Bi3IrS6 in P21/m, no. 11 by r2SCAN+rVV10 => layer ionisation energy 4.51 eV, layer electron affinity 3.47 eV, layer thickness between outermost nuclei 7.83 Å, layer spacing in the crystal 8.50 Å, shortest contact between layers 3.10 Å
CdGe(As1−xPx)2 (x = 0.25) in I-42d, no. 122, disordered solid solution by r2SCAN+rVV10 => volume 24.2 Å³ per atom
tetragonal GeO2, Ge_i by r2SCAN with HSE06 band edges (remark: further charges may be stable) => zero phonon line (hole capture at charge +2) 1.95 eV, relaxation energy (hole capture at charge +2) 1.28 eV, mean phonon energy (hole capture at charge +2) 71 meV, lower bound on the Huang Rhys factor (hole capture at charge +2) 18.1, classical barrier to nonradiative capture (hole capture at charge +2) 0.09 eV
LaPd2SbP in P4/nmm, no. 129, (100) surface plane, outermost layer LaPd2SbP, subsurface LaPd2SbP by r²SCAN => surface energy 0.96 J/m²
C22H24Er2O16 in P-1, no. 2 by HSE06 (remark: 4f levels left out) => calculated layer band gap 5.08 eV
ordered ZrSe0.5S1.5 in C2/m, no. 12, H_i, growth conditions giving the lowest defect formation energy by r2SCAN+rVV10 with HSE06 band edges (remark: further charges may be stable) => formation energy with Fermi level at valence band top (charge +1) 0.08 eV, formation energy with Fermi level at valence band top (charge -1) 2.60 eV
FeSi-type RuSi, Al_Si by HSE06 => transition level above valence band (0/-1) 0.01 eV, transition level below conduction band (0/-1) 0.75 eV
GaIrS in Pmn21, no. 31, (010) surface plane, outermost layer S, subsurface Ir, from the bulk band edges by r²SCAN => electron affinity 5.75 eV
Sr2GaTaO6 in I4/m, no. 87, (110) surface plane, outermost layer O, subsurface GaTaO2, from the bulk band edges by HSE06 => electron affinity 1.48 eV
LaAs2 in P21/c, Si on As's site, site 4e at 0.28 0.62 0.45 by r2SCAN+rVV10 with HSE06 band edges => zero phonon line (electron capture at charge 0) 0.22 eV, relaxation energy (electron capture at charge 0) 0.17 eV, mean phonon energy (electron capture at charge 0) 22 meV, lower bound on the Huang Rhys factor (electron capture at charge 0) 7.5, classical barrier to nonradiative capture (electron capture at charge 0) 0.00 eV
Li3Ga(BO3)2 in P-1, no. 2, (011) surface plane, outermost layer Li, subsurface LiO2, from the bulk band edges by r²SCAN => electron affinity 1.56 eV
O3-NaRhO2 in R-3m, no. 166, O_i, growth conditions giving the lowest defect formation energy by r2SCAN with HSE06 band edges (remark: further charges may be stable) => formation energy with Fermi level in mid gap 2.69 eV